DFT results

[r²SCAN+U] SrNi2V2O8 [I41cd]: mean phonon frequency (Sr) = 105 cm-1, mean phonon frequency (Ni) = 220 cm-1, mean phonon frequency (V) = 420 cm-1, mean phonon frequency (O) = 441 cm-1
[r²SCAN + SOC] CsSnSe3 [P-1], holes in the valence band (remark: The undoped crystal's own electrons and holes change the coefficient by 10 μV/K or more up to 10¹⁸ per cm³ at 900 K, and the second set's often at heavier doping and lower temperature too. Those values hang on the gap, and on giving electrons and holes the same relaxation time. r2SCAN usually makes a gap too narrow. HSE06 gives these bands a gap of 1.89 eV): Seebeck coefficient at 600 K (doping 1e+18 per cm³) = 707 μV/K, Seebeck coefficient at 600 K (doping 1e+19 per cm³) = 509 μV/K, Seebeck coefficient at 600 K (doping 1e+20 per cm³) = 315 μV/K, Seebeck coefficient at 600 K (doping 1e+21 per cm³) = 142 μV/K
[HSE06 + SOC] SiAsS [P-1], free carriers (electrons): highest power factor over relaxation time (300 K) = 9.3 ×10¹⁰ W/(m K² s), highest power factor over relaxation time (600 K) = 23 ×10¹⁰ W/(m K² s), highest power factor over relaxation time (900 K) = 43 ×10¹⁰ W/(m K² s)
[r2SCAN] Dy2Ru2O7 [Fd-3m], at 600 K: frequency below which heat is carried in 100 nm grains (50%) = 58 cm-1, frequency below which heat is carried in 100 nm grains (90%) = 381 cm-1
[r2SCAN] CaLaAlO4 [I4mm], for T = 300 K: cubic forces at classical thermal displacements percent of harmonic = 10, four phonon percent of heat carrying phonons scattering = 12, tunnelling percent of conductivity = 7
[r2SCAN] AgAlSeS [Cc]: mean phonon frequency (Ag) = 69 cm-1, mean phonon frequency (Al) = 318 cm-1, mean phonon frequency (Se) = 152 cm-1, mean phonon frequency (S) = 260 cm-1
[r²SCAN + SOC] BaZnAsF [P4/nmm], free carriers (electrons) (remark: The undoped crystal's own electrons and holes change the coefficient by 10 μV/K or more up to 10¹⁸ per cm³ at 600 K and up to 10¹⁹ at 900 K, and the second set's often at heavier doping and lower temperature too. Those values hang on the gap, and on giving electrons and holes the same relaxation time. r2SCAN usually makes a gap too narrow. HSE06 gives these bands a gap of 0.91 eV): Seebeck coefficient at 300 K (doping 1e+18 per cm³) = -378 μV/K, Seebeck coefficient at 300 K (doping 1e+19 per cm³) = -192 μV/K, Seebeck coefficient at 300 K (doping 1e+20 per cm³) = -49 μV/K
[r2SCAN] BiMg2VO6 [Cmcm]: formation energy = -2.48 eV per atom
[r²SCAN + SOC] scandium aluminate [P21/m], free carriers (electrons): Seebeck coefficient at 300 K (doping 1e+18 per cm³) = -664 μV/K, Seebeck coefficient at 300 K (doping 1e+19 per cm³) = -466 μV/K, Seebeck coefficient at 300 K (doping 1e+20 per cm³) = -271 μV/K, Seebeck coefficient at 300 K (doping 1e+21 per cm³) = -102 μV/K
[r2SCAN] La2Hf2O5Se2 [I4/mmm]: vibrational free energy (50 K) = 48 meV/atom, vibrational free energy (100 K) = 46 meV/atom, vibrational free energy (200 K) = 31 meV/atom, vibrational free energy (298 K) = 8 meV/atom, vibrational free energy (600 K) = -103 meV/atom, vibrational free energy (1000 K) = -308 meV/atom
[r2SCAN] ordered Ga0.5Al0.5N [P3m1]: static dielectric constant = 9.0
[r2SCAN] CaAg2Ge2 [I4/mmm]: plasma energy = 5.4 eV, root mean square Fermi speed = 0.92 ×10⁶ m/s, coupling weighted logarithmic mean phonon energy = 13 meV, coupling weighted root mean square phonon energy = 16 meV, lambda times mean square phonon energy = 77 meV², phonon energy below which half of lambda lies = 16 meV
[HSE06 + SOC] Ba3In2O5Se [P4/mmm], electrons: highest power factor over relaxation time (300 K) = 2.0 ×10¹⁰ W/(m K² s), highest power factor over relaxation time (600 K) = 5.5 ×10¹⁰ W/(m K² s), highest power factor over relaxation time (900 K) = 9.9 ×10¹⁰ W/(m K² s)
[r²SCAN+rVV10] RbI3 [Pnma]: highest phonon frequency = 165 cm-1, highest longitudinal phonon frequency at gamma = 165 cm-1, mean phonon frequency = 67 cm-1, Debye temperature of the mean phonon frequency = 129 K, widest phonon gap = 29 cm-1, zero point energy = 12.5 meV/atom
[r²SCAN + SOC] cubic hafnium(IV) nitride, holes in the valence band: highest power factor over relaxation time (with a coefficient of at least 100 microvolt per K, 600 K) = 22 ×10¹⁰ W/(m K² s)
[HSE06 + SOC] Cu2HgSiTe3Se [Cm]: undoped conductivity over relaxation time (best conducting, 300 K) = 1.4e-05 ×10¹⁸ per Ω m s, undoped conductivity over relaxation time (best conducting, 600 K) = 0.012 ×10¹⁸ per Ω m s, undoped conductivity over relaxation time (best conducting, 900 K) = 0.16 ×10¹⁸ per Ω m s, undoped conductivity over relaxation time (second, 300 K) = 8.5e-06 ×10¹⁸ per Ω m s, undoped conductivity over relaxation time (second, 600 K) = 0.0076 ×10¹⁸ per Ω m s, undoped conductivity over relaxation time (second, 900 K) = 0.10 ×10¹⁸ per Ω m s